Simulation summary

With hybrid DFT (HSE06), we obtain for orthorhombic Cd₅Zn₃Rb₂P₂As₄ (Fmm2) a density of 5.324 g cm⁻³, an average nearest-neighbor distance ⟨d_NN⟩ of 2.741 Å, an a-axis lattice constant of 8.675 Å, a lattice parameter b of 8.791 Å, a cell parameter along the c axis of 21.12 Å and a ⟨d_NN⟩ (Rb site, 20-fold coordination) of 4.063 Å.
With revTPSS, we obtain for cubic CdLa₂S₄ (Fd3̄m) a direction-averaged hole mass m_h (harmonic mean) of 0.785 m0.